Computed values

formula  symmetry  case  method  remark  result
orthorhombic AlCu3  Pmmn, No. 59  V_{Cu}–C_{i} complex, Cu vacancy at Wyckoff 2b, a < b  DFT-r2SCAN  -  relaxation volume in a 192-site supercell 4.4 Å^3; shortest defect–Cu distance 1.92 Å; distance from the C defect atom to the center of the vacant site 1.66 Å; QTAIM charge of the C defect atom -1.88 e
cubic Al2Pt  Fm-3m, No. 225  freestanding 0.94-nm-diameter nanowire oriented along the [100] direction, 24-atom Al16Pt8 repeat unit  DFT-r2SCAN  this method missed its lab check on elements' work functions  WF 4.09 eV
adsorbed SiHCl2 on tetragonal WSi2(112) (Si termination, 6.4 Br/nm² preadsorbed)  -  surface cell area 1.24 nm²  rev-vdW-DF2  the surface itself rearranges; the layer rearranges into a higher form than its reference, and a lower one may exist; the layer has a lower arrangement that the search missed  net adsorbate charge (Bader partitioning of the electron density) -0.07 e; work-function difference between the surface with and without the adsorbate -0.06 eV; highest unscaled harmonic adsorbate frequency ω_max 2129 1/cm
(0001) face of bare titanium  -  ordered monolayer of the phosphonic acid C4H11O3P (R-PO(OH)2 → RPO3H* + ½ H2, R = butyl), surface density 4.49 molecules per nm², 1 in each cell  BEEF-vdW on rev-vdW-DF2 geometries  this kind of calculation missed its lab check; r2SCAN+rVV10's magnetism here may be an artefact; such changes were mostly too negative; without spin, though the layer may be magnetic  ΔΦ -2.11 eV
Rh(CHD)* + O* → Rh* + cyclo-CH(O)CHCH2CH2CHCH* step on Rh(100)  -  chd: 1,3-cyclohexadiene  rev-vdW-DF2  this method puts whole depositions too far uphill  reaction energy relative to isolated adsorbed species, without coadsorbate interactions 0.53 eV
monoclinic ZrO2  P21/c, No. 14  V_{O}–La_{Zr} complex, most stable geometry for each charge state  DFT-r2SCAN  not checked against measurements  V_rel (q = +1, E_F = VBM) 7.4 Å^3; defect relaxation volume in charge state +1 at E_F = E_CBM 7.6 Å^3; sensitivity of the defect formation energy to biaxial tensile strain in the (001) plane, charge state +1, electron chemical potential at the VBM -102 meV/%; linear coefficient of E_f(ε) for uniaxial stress in the [100] direction, ε > 0 in tension, charge state +1, ε_F at the VBM 1 meV/%
wurtzite GaN  P63mc, No. 186  La_{Ga}, +1 charge state with 1 unpaired spin, without phonon-carrier scattering, isotropic average  HSE06 (partly with r2SCAN force constants) + T-matrix and Boltzmann transport  the same calculation in r2SCAN missed its lab check on dopants that give free carriers; the defect's scattering is probably a little low; leaves out scattering by the defect's spin or reorientation; rough, as its electronic state depends on the k-points  lattice thermal conductivity at 300 K for a defect concentration of 1 × 10¹⁷ cm⁻³ 236 W/(m·K); lattice component of the thermal conductivity at 300 K with 1 × 10¹⁸ defects per cm³ 222 W/(m·K); phonon thermal conductivity at 300 K and a defect density of 1 × 10¹⁹ cm⁻³ 168 W/(m·K); k_ph (300 K, defect conc. 1e20 cm⁻³) 74.2 W/(m·K)
6-cation-layer unsupported (101) slab of anatase TiO2 (space group I41/amd)  -  (2×1) surface supercell, unpassivated, 1 Ta_Ti + 1 N_O per 39 Å², dopants in the top cation layer  r2SCAN on r2SCAN+rVV10 geometries  not checked against measurements  solution energy (taking up monoclinic TaON and giving off rutile TiO2) 0.183 eV per Ta; vacuum-level step change ΔΔE_vac (doped minus undoped, dopant side minus opposite side) -0.08 eV